Simulation summary

Crystal	System	Functional	Remark	Desorption energy [eV]
otherwise hydrogen-covered (0001) surface of InN in its (2 × 2) reconstruction with nitrogen adatoms	reaction Cl* → Cl(g) (desorption of a radical) at a surface In atom, 1.30 nm² cell	RPBE//r2SCAN+rVV10	not checked against measurements	3.49
otherwise pristine GaP(001)-2×4 in the mixed-dimer model	reaction C2H5* → C2H5(g) (desorption of a radical) at a surface Ga atom, a neighbouring P bears nothing, 2.36 nm² cell	r2SCAN+rVV10	not checked against measurements	1.18
2×1-reconstructed diamond(001) surface, otherwise fully H-terminated	reaction NH2* → NH2(g) (desorption of a radical) at a surface C atom, a neighbouring C bears H, 1.01 nm² cell	r2SCAN+rVV10	not checked against measurements	3.89